{"formula": "intermetallic NbAu2", "sg": "Cmcm", "xc": "PET-MAD-S 1.6 (machine-learned potential)", "ΔE_f [eV per atom]": -0.13}
{"formula": "PbSrHfS4", "sg": "Cmmm", "xc": "GGA-PBEsol", "ΔE_f [eV per atom]": -1.35}
{"formula": "Zr3CoNi2Al3", "sg": "P-62m", "xc": "r2SCAN+rVV10", "ΔE_f [eV per atom]": -0.61}
{"formula": "Hf2TaSe6 (hafnium tantalum selenide)", "sg": "C2/m", "case": "sheet, 1 layer", "xc": "DFT-LDA", "remark": "doubtful: it includes the strain energy of another functional's geometry", "ΔE_f [eV per atom]": -1.07}
{"formula": "Au2BaGeTe4", "sg": "I222", "xc": "HSE", "ΔE_f [eV per atom]": -0.62}
{"formula": "Fe2Ge3Sc4Si", "sg": "Cm", "xc": "GGA-PBEsol", "ΔE_f [eV per atom]": -0.70}
{"formula": "intermetallic ZrPtGa2", "sg": "Pnma", "xc": "HSE", "remark": "doubtful: it includes the strain energy of another functional's geometry", "ΔE_f [eV per atom]": -0.91}
{"formula": "intermetallic Ca4Ag3PdZn2", "sg": "C2", "xc": "HSE", "ΔE_f [eV per atom]": -0.39}
{"formula": "Nb3MoAs6 (niobium molybdenum arsenide)", "sg": "Cm", "xc": "PET-OMAD-S (machine-learned potential)", "ΔE_f [eV per atom]": -0.42}
{"formula": "intermetallic BaAu2Sn2", "sg": "P4/nmm", "xc": "GGA-PBEsol", "ΔE_f [eV per atom]": -0.65}
{"formula": "Pu2Pd2In", "sg": "P4/mbm", "xc": "DFT-LDA", "remark": "not the ground state; doubtful: it includes the strain energy of another functional's geometry", "ΔE_f [eV per atom]": -0.48}
{"formula": "Hg3Zn4Te7 (mercury zinc telluride)", "sg": "Cm", "xc": "SevenNet-l3i5 (machine-learned potential)", "ΔE_f [eV per atom]": -0.34}
{"formula": "Ag4In4S5Se3", "sg": "P1", "xc": "MACE-MPA-0 (machine-learned potential)", "ΔE_f [eV per atom]": -0.44}
{"formula": "intermetallic HfTa6Mo2", "sg": "C2/m", "xc": "r²SCAN", "ΔE_f [eV per atom]": -0.08}
{"formula": "intermetallic YCuBi2", "sg": "P4/nmm", "xc": "DFT-LDA", "remark": "doubtful: it includes the strain energy of another functional's geometry", "ΔE_f [eV per atom]": -0.45}
{"formula": "intermetallic Sc8Cd3Ag", "sg": "C2/m", "xc": "r²SCAN", "ΔE_f [eV per atom]": -0.18}